Ca1 Cl1 N1 Sr1 (space group R3m) was studied in r²SCAN+D4 (remark: doubtful), where its orientationally averaged effective hole mass (harmonic average) equals 2.794 m_e.
Within r²SCAN, Ir3 Ni1 Pd2 Sc6 (space group Cmmm) is found to have a formation enthalpy of -0.96 eV atom⁻¹.
Co1 In1 Pt2 (space group P4/mmm) was studied in HSE, where its C13 equals 149.8 GPa, its C33 equals 246.3 GPa, its C44 equals 82.19 GPa, its largest local spin magnetic moment μ_spin equals 2.131 μB, its ν_H equals 0.344 and its longitudinal sound velocity v_l (polycrystalline) equals 4.189 km/s.
Ti4Ru3In (space group P4/mmm) was studied in GGA-PBEsol, where its room-temperature resistivity equals 32.5 uOhm cm.
Mo2 Si1 (space group I4/mcm) (in the Ta2Si lattice) was studied in HSE, where its lowest zone-centre optic mode frequency (negative when imaginary) equals 75.58 cm-1.
MgCuGa (space group I4mm) was studied in r²SCAN, where its atomic volume equals 15.6 Å^3/atom.
Within GGA-PBEsol, D03 Fe3Ge (+2% isotropic strain within the (110) plane) is found to have a lowest zone-centre optic mode frequency (negative when imaginary) of 199.3 cm-1.
La4 Na2 O1 S11 Ta2 (space group P1) (4.5 GPa) was studied in r²SCAN, where its lowest zone-centre optic mode frequency (negative when imaginary) equals 45.84 cm-1, its relative permittivity ε_r (electronic contribution, averaged over directions) equals 7.376 and its mean long-wavelength refractive index equals 2.716.
Zr2Ru3Si (space group R-3m) was studied in PET-OMat-S (machine-learned potential), where its Hill shear modulus equals 45.92 GPa, its Young's modulus E in the Hill approximation equals 127.2 GPa, its C11 equals 253.1 GPa, its C12 equals 134.4 GPa, its C13 equals 151.0 GPa and its C33 equals 286.0 GPa.
Within r²SCAN, Ag1 Cs1 Mg1 Te2 (space group I-4m2) is found to have an a of 4.605 Å, a c lattice constant of 16.02 Å, a crystal density of 5.088 g/cm3 and a mean nearest-neighbour (NN) spacing of 3.087 Å.
Ta1 Ti5 (space group P-1) was studied in HSE, where its calculated VBM–CBM gap equals 0.00 eV.
Within GGA-PBEsol, glaserite-type K3LuV2O8 is found to have a formation enthalpy of -2.61 eV atom⁻¹.